{"compound": "amorphous ternary oxide containing indium and gallium in a mole ratio of 1 to 2", "system": "O atom (bonded to 2 In and 1 Ga; 3.76 Å from the defect) at an O vacancy (charge 0; the missing O was bonded to 2 In and 2 Ga; nearest metals Ga at 1.5 Å, In at 1.8 Å, In at 2.2 Å, Ga at 2.5 Å and Ga at 3.7 Å)", "method": "HSE06 on r2SCAN geometries", "remark": "such values missed their lab check; a learned potential made the glass", "¹⁷O quadrupole coupling constant (C_Q) [MHz]": 6.24}
{"compound": "non-crystalline In–Ga–Zn oxide with [In]:[Ga]:[Zn] = 1:1:4", "system": "O atom (bonded to 1 In and 3 Zn at 1.91 to 2.10 Å), non-defective cell, melt-quench realization 6", "method": "r2SCAN meta-GGA", "remark": "such values missed their lab check; a learned potential made the glass", "¹⁷O quadrupole coupling constant (C_Q) [MHz]": 3.54, "quadrupolar asymmetry parameter ηQ": 0.51}
{"compound": "amorphous ternary oxide containing indium and zinc in a mole ratio of 5 to 1", "system": "O atom (bonded to 3 In at 2.03 to 2.15 Å), non-defective cell, melt-quench realization 3", "method": "r2SCAN meta-GGA", "remark": "such values missed their lab check; a learned potential made the glass", "¹⁷O quadrupole coupling constant (C_Q) [MHz]": 5.23, "quadrupolar asymmetry parameter ηQ": 0.26}
{"compound": "amorphous InGaZnO4 quenched at 3 K/ps", "system": "O atom (bonded to 1 In and 3 Zn at 1.85 to 2.13 Å), non-defective cell, melt-quench realization 6", "method": "HSE06 on r2SCAN geometries", "remark": "such values missed their lab check; a learned potential made the glass; the sign means little, as η is near 1", "¹⁷O quadrupole coupling constant (C_Q) [MHz]": 2.69}
{"compound": "amorphous ternary oxide containing indium and zinc in a mole ratio of 2 to 1", "system": "O atom (bonded to 4 In at 2.15 to 2.51 Å), non-defective cell, melt-quench realization 6", "method": "r2SCAN meta-GGA", "remark": "such values missed their lab check; a learned potential made the glass", "¹⁷O quadrupole coupling constant (C_Q) [MHz]": 2.45, "quadrupolar asymmetry parameter ηQ": 0.20}
{"compound": "amorphous ternary oxide containing indium and zinc in a mole ratio of 1 to 5", "system": "O atom (bonded to 4 Zn; 3.78 Å from the defect) at an O vacancy holding one H (charge +1; as H on metal; the missing O was bonded to 2 In and 2 Zn; nearest metals Zn at 1.9 Å, In at 2.2 Å, In at 2.4 Å, Zn at 2.7 Å and Zn at 3.6 Å)", "method": "HSE06 on r2SCAN geometries", "remark": "such values missed their lab check; a learned potential made the glass", "¹⁷O quadrupole coupling constant (C_Q) [MHz]": 2.82}
{"compound": "non-crystalline In–Ga–Zn oxide with [In]:[Ga]:[Zn] = 2:3:1", "system": "O atom (bonded to 1 In and 2 Ga at 1.86 to 2.08 Å), non-defective cell, melt-quench realization 3", "method": "HSE06 on r2SCAN geometries", "remark": "such values missed their lab check; a learned potential made the glass", "¹⁷O quadrupole coupling constant (C_Q) [MHz]": 4.56}
{"compound": "amorphous ternary oxide containing indium and zinc in a mole ratio of 1 to 2", "system": "O atom (bonded to 1 In and 3 Zn; 3.01 Å from the defect) at interstitial H (charge -1; as a hydroxyl; nearest metals Zn at 2.5 Å, In at 2.8 Å, Zn at 2.9 Å, Zn at 3.1 Å and In at 3.1 Å)", "method": "HSE06 on r2SCAN geometries", "remark": "such values missed their lab check; a learned potential made the glass; it may ionize in a larger cell; metals trap two of the electrons, and in HSE06 such forms are almost never as stable as charge +1", "¹⁷O quadrupole coupling constant (C_Q) [MHz]": 3.04}
{"compound": "non-crystalline In–Ga–Zn oxide with [In]:[Ga]:[Zn] = 10:1:1", "system": "O atom (bonded to 4 In; 2.96 Å from the defect) at interstitial H (charge +1; as a hydroxyl; nearest metals Zn at 2.5 Å, In at 2.8 Å, In at 2.9 Å, In at 2.9 Å and In at 3.0 Å)", "method": "HSE06 on r2SCAN geometries", "remark": "such values missed their lab check; a learned potential made the glass", "¹⁷O quadrupole coupling constant (C_Q) [MHz]": -2.59}
{"compound": "non-crystalline In–Ga–Zn oxide with [In]:[Ga]:[Zn] = 1:1:2", "system": "O atom (bonded to 4 Zn; 2.79 Å from the defect) at an O vacancy with one H 3.1 Å away (charge -1; as H on metal; the missing O was bonded to 1 In, 1 Ga and 2 Zn; the metals nearest to the vacant site are In at 1.7 Å, In at 2.1 Å, Zn at 2.2 Å, Ga at 2.7 Å and Zn at 3.2 Å)", "method": "r2SCAN meta-GGA", "remark": "such values missed their lab check; a learned potential made the glass; metals trap two of the electrons, and in HSE06 such forms are almost never as stable as charge +1; includes a lasting rearrangement of the glass", "¹⁷O quadrupole coupling constant (C_Q) [MHz]": -1.35, "quadrupolar asymmetry parameter ηQ": 0.31}
{"compound": "non-crystalline In–Ga–Zn oxide with [In]:[Ga]:[Zn] = 1:3:6", "system": "O atom (bonded to 2 Ga and 2 Zn; 3.03 Å from the defect) at an O vacancy (charge 0; the missing O was bonded to 2 Ga and 2 Zn; nearest metals Ga at 1.5 Å, Zn at 1.6 Å, Zn at 2.3 Å, Ga at 2.7 Å and Ga at 3.5 Å)", "method": "r2SCAN meta-GGA", "remark": "such values missed their lab check; a learned potential made the glass", "¹⁷O quadrupole coupling constant (C_Q) [MHz]": -2.45, "quadrupolar asymmetry parameter ηQ": 0.34}
{"compound": "amorphous ternary oxide containing indium and gallium in a mole ratio of 3 to 1", "system": "O atom (bonded to 2 In and 1 Ga at 1.81 to 2.18 Å), non-defective cell, melt-quench realization 8", "method": "r2SCAN meta-GGA", "remark": "such values missed their lab check; a learned potential made the glass", "¹⁷O quadrupole coupling constant (C_Q) [MHz]": 2.96, "quadrupolar asymmetry parameter ηQ": 0.74}